DFT results

| formula | symmetry | case | method | result |
|---|---|---|---|---|
| Ce2AsO2 | P-3m1 | helium interstitial defect | r²SCAN | Eb of one added He atom -0.65 eV; relaxation volume of one He interstitial 2.2 Å^3; He-induced change in net cell magnetic moment (one atom added) 0.06 μ_B |
| Zr3C2Cl2(0001) surface | R-3m | - | r²SCAN | work function φ 4.17 eV |
| LiGe6BF10N6 | P-3 | - | DD-RSH-CAM with spin-orbit coupling | calculated band gap 3.81 eV |
| Sr26SiO27 | R3m | - | HSE | calculated band gap 2.16 eV |
| HfCdCu2S4 | I-4 | - | HSE | calculated band gap 2.46 eV |
| SnCu2Cs2Se2S2 | C2/m | - | r2SCAN+rVV10 | elongation of the Wulff polyhedron 1.09; flatness of the Wulff construction 1.23; dominant facet family's share of the equilibrium crystal shape (ECS) area 31 %; mean surface energy of the equilibrium morphology 0.33 J/m²; energy of formation of a 5 nm nanocrystal -0.748 eV atom⁻¹; Wulff shape sphericity Ψ 0.91 |
| GaAsO4 | Pnma | - | r2SCAN+rVV10 | conduction-band density of states effective mass 0.36 m_e; valence-band DOS effective mass 4.34 m_e; minimum CB to CB+1 separation ΔE_min around the CBM 2.16 eV; electron effective mass in the lightest direction 0.33 m_e; m*e along the heaviest axis 0.40 m_e; absolute CBM offset between spin channels 0.00 eV |
| Al5Ga3Zn4O16 | P1 | - | HSE | cell volume per atom 9.8 Å3/atom |
| Zr15Hf5GaZn18N40 | P1 | - | r²SCAN | formation energy -1.12 eV atom⁻¹ |
| LuGeSe3 | R-3 | - | HSE06+D3 | cell volume per atom 25.1 Å3/atom |
| Mo2PtO8 | C2/c | nitrogen incorporated on the oxygen sublattice | the study of a defect (r2SCAN, along one configuration coordinate) | room-temperature spectral width of the acceptor emission 0.49 eV; defect Huang-Rhys factor S 8.8 |
| MgCu2SiSe3S | Pmn21 | - | r2SCAN+rVV10 | density ρ 4.47 g cm⁻³; signed distance to the hull of all other phases (positive above) 22 meV atom⁻¹; cohesive energy (E_coh) 3.94 eV atom⁻¹ |
| Na3La(O2)3 | P213 | - | r²SCAN | cell volume per atom 12.5 Å3/atom |
| Al4Co2Mn | R-3m | - | r²SCAN | cell volume per atom 13.2 Å3/atom |
| Al2Be3ZnAg2Te8 | P1 | - | r2SCAN+rVV10 | cell volume per atom 26.8 Å3/atom |
| Mn2SbAs | P-6m2 | - | r²SCAN | magnetic moment per atom 1.87 Bohr magnetons per atom |